Computed values

## BaCd2O3 in Immm
r²SCAN results
ω_max(Γ) of the simulation cell: 526.5 1/cm

## Cs4TlI3Cl2 in P1
r²SCAN results
ω_max(Γ) of the simulation cell: 119.3 1/cm
Cs4TlCl5–Cs4TlI5 mixing energy (I4 endmembers as reference): 14.43 meV/atom

## HfTiSn4 in I422
GGA-PBEsol results
remark: doubtful: two programs disagree under PBEsol
ω_max(Γ) of the simulation cell: 261.5 1/cm

## P2S3 in P-1
PET-OMat-S+D3(BJ) (machine-learned potential) results
ω_max(Γ) of the simulation cell: 487.4 1/cm

## Y2NbVO8 in I-4m2
r²SCAN results
ω_max(Γ) of the simulation cell: 914.6 1/cm
YVO4–YNbO4 mixing energy (I41/amd endmembers as reference): 0.758 meV/atom

## stannite Cu2CdSnS4 in I-42m
GGA-PBEsol results
ω_max(Γ) of the simulation cell: 338.8 1/cm

## Y2SeSCl2 in Pmm2
rVV10 results
ω_max(Γ) of the simulation cell: 268.1 1/cm
YSCl–YSeCl mixing energy (Pmmn endmembers as reference): 10.79 meV/atom

## SiSO in I212121
r²SCAN+D3(BJ)-ATM results
ω_max(Γ) of the simulation cell: 983.1 1/cm

## L12 TiZn3 in Pm-3m
GGA-PBEsol results
ω_max(Γ) of the simulation cell: 264.5 1/cm
Hill-averaged Poisson ratio: 0.329

## LaY3O6 in Cm
r²SCAN results
ω_max(Γ) of the simulation cell: 590.5 1/cm
Y2O3–La2O3 mixing energy (C2/m endmembers as reference): 18.97 meV/atom

## HfCl2I2 in P2/c
LDA results
ω_max(Γ) of the simulation cell: 313.1 1/cm

## TiFe2Ga in Fm-3m
PET-OMat-S (machine-learned potential) results
ω_max(Γ) of the simulation cell: 282.3 1/cm

## SbSeBr in P3m1
PET-OMat-S+D3(BJ) (machine-learned potential) results
ω_max(Γ) of the simulation cell: 213.5 1/cm

## Cs2SrMnI6 in Fm-3m
HSE results
ω_max(Γ) of the simulation cell: 133.8 1/cm
maximum spin magnetic moment on a single atom: 4.710 Bohr magnetons

## Au4Pb4Bi3Sb in P-43m
GGA-PBEsol results
ω_max(Γ) of the simulation cell: 113.7 1/cm
AuPbSb–AuPbBi mixing energy (F-43m endmembers as reference): -0.027 meV/atom

## InGa3SbAs3 in Pm
r²SCAN results
ω_max(Γ) of the simulation cell: 257.6 1/cm
InGa3As4–InGa3Sb4 mixing energy (Pmm2 endmembers as reference): 21.84 meV/atom